Calculated properties

L10 PtZn in P4/mmm, +1% biaxial strain in the (001) plane; WC; calculated band gap 0.00 eV
intermetallic W3Ag in P2/m, under uniaxial strain of -2% in the [010] direction; PBE; calculated band gap 0.00 eV
intermetallic PdFe in R-3m; SCAN; calculated band gap 0.00 eV
SbVSe2Te2 in P2/m, biaxial ε∥ = +2%, (100) plane; PBEsol; calculated band gap 0.00 eV
Sr2ZrGeS6 in P-3m1, pressure: 4.5 GPa; LDA; calculated band gap 0.00 eV
WMoS2Se2, two-dimensional crystal; HSE06; calculated band gap 2.19 eV
hafnium zirconium nitride HfZrN2 in P-6m2; rVV10; calculated band gap 0.00 eV
intermetallic V2ZnAl in P4/mmm; PW91; calculated band gap 0.00 eV